PET-MAD-S 1.6 (machine-learned potential) gives In2PAs (space group P4/mmm) an elastic constant C44 of 31.39 GPa and a Poisson's ratio (Hill average) of 0.263.